* AlB2-type tantalum diboride (10-11) surface [P6/mmm, No. 191], 4.1 Å slab: HSE06 (remark: doubtful: it includes the strain energy of another functional's geometry) surface energy per unit area 2.03 J m⁻²
* Ta2NbMo5 [I4/mmm], (100) surface, 11.2 Å film: r2SCAN density of states within about 0.2 eV of the Fermi energy 0.704 states/eV per atom
* Na2CdSiSe4 (100) surface [I-4, No. 82], 13.4 Å slab: HSE06 CBM depth below vacuum 3.32 eV
* Nb-Co-Al compound NbCoAl [Pnma, No. 62], (100) surface plane, 12.1 Å slab: HSE06 work function φ 4.08 eV
* Ga6P4AsSb [P3m1, No. 156], neutral antisite As on the P sublattice (site 3 of 4), supercell size: 36 atoms, reference: pure elements: r2SCAN defect formation energy 0.09 eV
* Eu-Fe compound EuFe5 [P6/mmm, No. 191]: PBEsol unit-cell edge length a 4.956 Å, unit-cell parameter c 3.867 Å, calculated density 8.706 g/cm^3, mean NN distance 2.481 Å, mean interatomic distance between europium and its 18 nearest neighbouring atoms 3.049 Å
* Ti-In compound Ti5In4 [I4/mmm, No. 139], (110) surface plane, 21.4 Å slab: PBEsol work function φ 4.51 eV
* Y3Te2Se [I4/mmm, No. 139]: TASK density of states within about 0.2 eV of the Fermi energy 0.442 states/eV per atom
* Cd6HgSe3Te4 [Imm2, No. 44], Sb substituting for Te (site 1 of 4), 1/8 substitution: r2SCAN+D3(BJ)-ATM (remark: doubtful) computed widest DOS gap near the Fermi level EF 0.532 eV
* Rb4KH5 [R-3m], Ca substituting for Rb (site 2 of 2), 1 in 12: r2SCAN computed widest DOS gap near the Fermi level EF 3.244 eV, computed energy of the lowest unoccupied state relative to the highest occupied state 0.000 eV
* AlB3As4 (11-20) surface [R3m, No. 160], 7.0 Å slab: r2SCAN+SOC (remark: doubtful: it includes the strain energy of another functional's geometry) surface energy per unit area 0.91 J m⁻²
* strontium palladium bismuth antimonide (Sr3Pd4Bi2Sb2) [P-3m1, No. 164]: r2SCAN density of states within about 0.4 eV of the Fermi energy 0.322 states/eV per atom